1. Sc3AlN4 in I4/mmm, +1% biaxial strain in the (001) plane: LAK hole mass (harmonic mean over directions) 0.381 m_e
2. monoclinic ZrO2 in P21/c, at 12 GPa: TASK (remark: doubtful) hole mass (harmonic mean over directions) 1.496 m_e
3. rock-salt SrSe in Fm-3m, -0.8% axial strain in the [110] direction: DFT-PBE hole mass (harmonic mean over directions) 0.420 m_e
4. TlYSe$_2$ in I4/mcm: DFT (LDA) hole mass (harmonic mean over directions) 0.502 m_e
5. hexagonal La$_2$O$_2$S, (0001) biaxial strain, ε = +1.6%: DFT-PBEsol hole mass (harmonic mean over directions) 1.777 m_e, energy relative to the unstrained cell 5.544 meV/atom, mean in-plane stress, positive in tension 2.836 GPa
6. elpasolite Cs$_2$AgSbCl$_6$, P = 4 GPa: PW91 hole mass (harmonic mean over directions) 0.339 m_e
7. tetragonal PbTiO$_3$ in P4mm, biaxially strained by +2% in the (001) plane, cell otherwise fixed: DFT-PBEsol hole mass (harmonic mean over directions) 0.532 m_e, energy relative to the unstrained cell 9.983 meV/atom, mean in-plane stress, positive in tension 6.079 GPa
8. B1 SrS, ε = +2.4% along [111], all other strain components zero: optB88-vdW hole mass (harmonic mean over directions) 0.544 m_e, energy relative to the unstrained cell 4.365 meV/atom, uniaxial stress, positive in tension 2.091 GPa
9. Al$_2$GaN$_3$ in I4/mmm, at the lattice parameters of Sc$_2$GaN$_3$: DFT-PBEsol hole mass (harmonic mean over directions) 0.746 m_e
10. zinc-blende BP, P = 4 GPa: DFT-PBE hole mass (harmonic mean over directions) 0.282 m_e
11. InAl$_2$P$_2$As in I-4m2, at the lattice parameters of GaAl$_2$P$_2$As: DFT-PBEsol hole mass (harmonic mean over directions) 0.268 m_e
12. MgCN$_2$ in R-3m: TPSS hole mass (harmonic mean over directions) 1.186 m_e